formula; space group; theory; remark; formation energy referenced to the I4/mmm phases of Ba₄Bi₂O and Sr₄Bi₂O [meV atom⁻¹]
Ba₃Bi₂OSr; No. 71; HSE12+SOC; doubtful: the cell and its end members may not have kept one structure; -16.32
BaBi₂OSr₃; No. 71; MACE-MPA-0 (machine-learned potential); doubtful: the cell and its end members may not have kept one structure; 55.80